Simulation summary

Q: What does AM05 give for defect chalcopyrite Al$_{2}$HgS$_{4}$ (remark: doubtful)?
A: The hole mass (harmonic mean over directions) is 1.611 m_e.

Task: estimate the rSCAN result for CaLiP in P$\bar{6}$2m (+2% biaxial (0001) strain at constant perpendicular cell length).
Answer: hole mass (harmonic mean over directions) 0.356 m_e

Task: estimate the r2SCAN+D3(BJ) result for ordered MoS$_{0.5}$Se$_{1.5}$ in P$\bar{3}$m1 (under biaxial strain of +0.75% in the (0001) plane).
Answer: hole mass (harmonic mean over directions) 0.928 m_e

Task: estimate the r²SCAN result for ordered Ba$_{0.5}$Sr$_{0.5}$HfO$_{3}$ in P4/mmm (uniaxial strain ε = +1% along [001]) (remark: doubtful).
Answer: hole mass (harmonic mean over directions) 1.273 m_e

Task: estimate the WC result for Ba3MgNb2O9 in P-3m1.
Answer: hole mass (harmonic mean over directions) 1.216 m_e

Task: estimate the PBEsol result for a 2D sheet of Mo$_{3}$S$_{5}$Te (both in-plane lattice constants changed by +1%).
Answer: hole mass (harmonic mean over directions) 4.342 m_e, energy relative to the unstrained cell 2.587 meV/atom and mean in-plane stress, positive in tension 1.522 N/m

Q: What does PBE give for ordered Ge$_{0.25}$Si$_{0.75}$O$_{2}$ in C2 (under biaxial strain of -2.25% in the (001) plane)?
A: The hole mass (harmonic mean over directions) is 2.442 m_e, the energy relative to the unstrained cell is 3.535 meV/atom and the mean in-plane stress, positive in tension is -1.318 GPa.

Q: What does PBEsol give for LaKO$_{2}$ in R$\bar{3}$m (remark: doubtful)?
A: The hole mass (harmonic mean over directions) is 1.341 m_e.

Task: estimate the LDA result for VTaO$_{5}$ in Pmn2$_{1}$.
Answer: hole mass (harmonic mean over directions) 2.279 m_e

Task: estimate the LDA result for Zr$_{2}$PbBaO$_{6}$ in Pmm2 (remark: doubtful).
Answer: hole mass (harmonic mean over directions) 1.677 m_e

Task: estimate the PBE result for ordered Ba$_{0.5}$Sr$_{0.5}$ZrO$_{3}$ in Amm2 (remark: doubtful).
Answer: hole mass (harmonic mean over directions) 1.301 m_e

Q: What does PBE+D3(BJ) give for ordered W$_{0.5}$Mo$_{0.5}$O$_{2}$ in P$\bar{6}$m2 (-3% biaxial (0001) strain at constant perpendicular cell length)?
A: The hole mass (harmonic mean over directions) is 0.533 m_e and the mean in-plane stress, positive in tension is -23.15 GPa.

Q: What does LDA give for Al$_{6}$GaN$_{7}$ in R3m?
A: The hole mass (harmonic mean over directions) is 0.762 m_e.

Q: What does PBEsol give for ordered K$_{0.5}$Li$_{0.5}$TaO$_{3}$ in R3 (uniaxial strain ε = +3% along [0001]) (remark: doubtful)?
A: The hole mass (harmonic mean over directions) is 1.747 m_e.

Q: What does revPBE give for TaAgK$_{2}$S$_{4}$ in Fddd?
A: The hole mass (harmonic mean over directions) is 1.669 m_e.

Q: What does BLYP give for La2ScAlO6 in R-3 (+0.8% biaxial strain in the (0001) plane)?
A: The hole mass (harmonic mean over directions) is 1.041 m_e.